Hf5CuSn3 (P6_3/mcm), under biaxial strain of +2% in the (0001) plane, other dimensions fixed | DFT-PBEsol | average nearest-neighbour interatomic distance: 2.817 angstrom | minimum first-shell coordination distance d_min of Sn: 2.962 angstrom | first-shell Sn bond distance (max.): 3.649 angstrom
HfNbCSi (R3m), on the lattice of TiNbCSi | DFT-PBEsol | average nearest-neighbour interatomic distance: 2.282 angstrom | mean distance between the hafnium site and the 3 closest atoms: 2.176 angstrom
GeBi2Te4, free-standing 2D crystal, -1.6% in-plane biaxial strain | DFT-PBEsol | average nearest-neighbour interatomic distance: 2.986 angstrom | separation of the outermost nuclei along the surface normal: 11.28 angstrom | minimum first-shell coordination distance d_min of Bi: 3.014 angstrom | first-shell Bi bond distance (max.): 3.212 angstrom
Ga2AsCl (P-6m2), at the lattice parameters of Ga2PCl | rev-vdW-DF2 | average nearest-neighbour interatomic distance: 2.554 angstrom | mean distance between the arsenic site and the 3 closest atoms: 2.431 angstrom
WS2 (tungsten disulfide), free-standing 2D crystal | DFT-PBEsol | average nearest-neighbour interatomic distance: 2.407 angstrom | separation of the outermost nuclei along the surface normal: 3.480 angstrom | unit-cell edge length a: 3.151 angstrom | cell length b: 5.661 angstrom | mean distance between the sulfur site and the 3 closest atoms: 2.432 angstrom
Zn2NBr, free-standing 2D crystal, -1% in-plane biaxial strain | DFT-PBE | average nearest-neighbour interatomic distance: 2.100 angstrom | separation of the outermost nuclei along the surface normal: 3.694 angstrom | minimum first-shell coordination distance d_min of Zn: 1.905 angstrom | first-shell Zn bond distance (max.): 2.032 angstrom
HfTi2ZrO8 (Pmm2), strained +1.8% in shear between [010] and [001] | DFT-PBEsol | average nearest-neighbour interatomic distance: 1.980 angstrom | minimum first-shell coordination distance d_min of Hf: 2.010 angstrom | first-shell Hf bond distance (max.): 2.141 angstrom
Pd2NCl (P4_2), at the lattice parameters of Pd2NBr | DFT-PBE | average nearest-neighbour interatomic distance: 1.997 angstrom | mean distance between the chlorine site and the 2 closest atoms: 2.451 angstrom
cubic trivanadium silicide, under biaxial strain of +2% in the (001) plane, other dimensions fixed | DFT-PBE | average nearest-neighbour interatomic distance: 2.428 angstrom | minimum first-shell coordination distance d_min of V: 2.351 angstrom | first-shell V bond distance (max.): 2.937 angstrom
RbKDy2S4 (C2/m), under biaxial strain of -3% in the (001) plane, other dimensions fixed | DFT-PBE | average nearest-neighbour interatomic distance: 2.834 angstrom | minimum first-shell coordination distance d_min of K: 3.133 angstrom | first-shell K bond distance (max.): 3.237 angstrom
Cu2TlSe2O10 (C2/m), under biaxial strain of +3% in the (001) plane, other dimensions fixed | DFT-PBEsol | average nearest-neighbour interatomic distance: 1.780 angstrom | minimum first-shell coordination distance d_min of O: 1.624 angstrom | first-shell O bond distance (max.): 1.880 angstrom
GaAsP2S6 (P2_1), at the lattice parameters of GaAsP2Se6 | rev-vdW-DF2 | average nearest-neighbour interatomic distance: 2.149 angstrom | first-shell ⟨d⟩ at the S site: 2.144 angstrom
Sb2Se3 (Pnma), +2.25% biaxial strain in the (100) plane, other dimensions held | PBE+D3(BJ) | average nearest-neighbour interatomic distance: 2.684 angstrom | minimum first-shell coordination distance d_min of Sb: 2.630 angstrom | first-shell Sb bond distance (max.): 3.199 angstrom
La2NiTiO6 (P4/mmm), at the lattice parameters of La2NiHfO6 | DFT-PBEsol | average nearest-neighbour interatomic distance: 2.114 angstrom | mean distance between the titanium site and the 6 closest atoms: 1.976 angstrom
cinnabar-type mercury selenide (P3_221), under biaxial strain of +2.25% in the (0001) plane, other dimensions fixed | PBE+D3(BJ) | average nearest-neighbour interatomic distance: 2.544 angstrom | minimum first-shell coordination distance d_min of Hg: 2.544 angstrom | first-shell Hg bond distance (max.): 2.544 angstrom
Fe2CoPd (Cmmm), under biaxial strain of +2% in the (010) plane, other dimensions fixed | DFT-PBEsol | average nearest-neighbour interatomic distance: 2.456 angstrom | minimum first-shell coordination distance d_min of Fe: 2.283 angstrom | first-shell Fe bond distance (max.): 2.819 angstrom